DFT results

Task: estimate the HISS result for an O vacancy in amorphous Al-Sn-Zn oxide (Al:Sn:Zn = 1:2:4) (remark: a learned potential made the glass; leaves out levels buried in the valence band).
Answer: standard deviation over sites of the occupied Kohn-Sham defect level, charge 0 0.31 eV

Q: What does HISS give for one H sitting in an O vacancy of amorphous Sn-Zn oxide having Sn:Zn = 2:1 (remark: a learned potential made the glass; not checked against measurements; leaves out levels buried in the valence band; some of its traps are shallow in r2SCAN, and may ionise in a larger cell)?
A: The standard deviation over sites of the occupied Kohn-Sham defect level, charge -1 is 0.65 eV.